Calculated properties

PBEsol+DMFT run on FeCo3Zn4 (P4/mmm), +3% biaxial strain in the (001) plane finished: largest lasting moment of a d shell in the paramagnet = 2.117 μB, largest instantaneous moment of a d shell = 2.449 μB
PBEsol+DMFT run on VPt3Se6Te2 (P3m1) finished: largest lasting moment of a d shell in the paramagnet = 2.090 μB, largest instantaneous moment of a d shell = 2.508 μB
PBEsol+DMFT run on MoZn4Cd2 (I4/mmm) finished: largest lasting moment of a d shell in the paramagnet = 0.364 μB, largest instantaneous moment of a d shell = 1.748 μB, mass enhancement of the quasiparticles = 1.242
PBEsol+DMFT run on CoAgCu3 (R3m), -2% biaxial strain in the (0001) plane finished: largest lasting moment of a d shell in the paramagnet = 1.125 μB, largest instantaneous moment of a d shell = 1.713 μB, mass enhancement of the quasiparticles = 2.938
PBEsol+DMFT run on MnIr4CuGa2 (P4/mmm) (remark: not the ground state) finished: largest lasting moment of a d shell in the paramagnet = 3.485 μB, largest instantaneous moment of a d shell = 3.670 μB
PBEsol+DMFT run on L12 TiCo3 (Pm-3m), -1.5% uniaxial strain along [111] finished: largest lasting moment of a d shell in the paramagnet = 0.303 μB, largest instantaneous moment of a d shell = 1.618 μB, mass enhancement of the quasiparticles = 1.591
PBEsol+DMFT run on BaFeCoP2O8 (R3) finished: largest lasting moment of a d shell in the paramagnet = 3.828 μB, largest instantaneous moment of a d shell = 3.850 μB
PBEsol+DMFT run on Co7Al (Fm-3m), -0.8% biaxial strain in the (001) plane finished: largest lasting moment of a d shell in the paramagnet = 0.730 μB, largest instantaneous moment of a d shell = 1.645 μB, mass enhancement of the quasiparticles = 2.069
PBEsol+DMFT run on Zr4Pt2NiPd (Pm), +0.8% biaxial strain in the (001) plane finished: largest lasting moment of a d shell in the paramagnet = 0.061 μB, largest instantaneous moment of a d shell = 1.044 μB, mass enhancement of the quasiparticles = 1.031
PBEsol+DMFT run on LaNiGa3 (I4mm), +1.5% uniaxial strain along [001], other dimensions held finished: largest lasting moment of a d shell in the paramagnet = 0.047 μB, largest instantaneous moment of a d shell = 0.985 μB, mass enhancement of the quasiparticles = 1.097
PBEsol+DMFT run on TiO (Fm-3m) finished: largest lasting moment of a d shell in the paramagnet = 0.282 μB, largest instantaneous moment of a d shell = 1.550 μB, mass enhancement of the quasiparticles = 1.486
PBEsol+DMFT run on C10H8Br2Cl2N2Pd (P-1) finished: largest lasting moment of a d shell in the paramagnet = 0.020 μB, largest instantaneous moment of a d shell = 0.823 μB
PBEsol+DMFT run on μ-Ta7Co6, -1% biaxial strain in the (0001) plane finished: largest lasting moment of a d shell in the paramagnet = 0.165 μB, largest instantaneous moment of a d shell = 1.462 μB, mass enhancement of the quasiparticles = 1.192
PBEsol+DMFT run on D019 Ti3In, -0.5% biaxial strain in the (0001) plane finished: largest lasting moment of a d shell in the paramagnet = 0.229 μB, largest instantaneous moment of a d shell = 1.692 μB, mass enhancement of the quasiparticles = 1.296
PBEsol+DMFT run on Fe4CoNi2 (Fmm2) finished: largest lasting moment of a d shell in the paramagnet = 2.090 μB, largest instantaneous moment of a d shell = 2.492 μB
PBEsol+DMFT run on orthorhombic La2CuO4, -1.5% uniaxial strain along [010] finished: largest lasting moment of a d shell in the paramagnet = 0.806 μB, largest instantaneous moment of a d shell = 0.923 μB
PBEsol+DMFT run on Nb2Co4AlGa (P4/mmm), P4/mmm order with 67% unlike pairs finished: largest lasting moment of a d shell in the paramagnet = 0.450 μB, largest instantaneous moment of a d shell = 1.727 μB, mass enhancement of the quasiparticles = 1.714
PBEsol+DMFT run on MnCuZn6 (P4/mmm), +2% biaxial strain in the (001) plane finished: largest lasting moment of a d shell in the paramagnet = 2.671 μB, largest instantaneous moment of a d shell = 2.961 μB
PBEsol+DMFT run on Ru2IrO6 (P-3m1) finished: largest lasting moment of a d shell in the paramagnet = 0.072 μB, largest instantaneous moment of a d shell = 1.275 μB, mass enhancement of the quasiparticles = 1.074
PBEsol+DMFT run on Mn2Rh5Cu (I4/mmm), at 12 GPa (remark: not the ground state) finished: largest lasting moment of a d shell in the paramagnet = 3.052 μB, largest instantaneous moment of a d shell = 3.362 μB
PBEsol+DMFT run on RhCo7 (P-6m2) finished: largest lasting moment of a d shell in the paramagnet = 0.822 μB, largest instantaneous moment of a d shell = 1.638 μB, mass enhancement of the quasiparticles = 2.141
PBEsol+DMFT run on NbMo3S7Se (P3m1) finished: largest lasting moment of a d shell in the paramagnet = 0.223 μB, largest instantaneous moment of a d shell = 1.742 μB, mass enhancement of the quasiparticles = 1.129
PBEsol+DMFT run on Ni7Sn (P-6m2), -3.6% biaxial strain in the (0001) plane finished: largest lasting moment of a d shell in the paramagnet = 0.290 μB, largest instantaneous moment of a d shell = 1.037 μB, mass enhancement of the quasiparticles = 1.967
PBEsol+DMFT run on TiWS2Se2 (P-3m1) finished: largest lasting moment of a d shell in the paramagnet = 0.081 μB, largest instantaneous moment of a d shell = 1.484 μB, mass enhancement of the quasiparticles = 1.087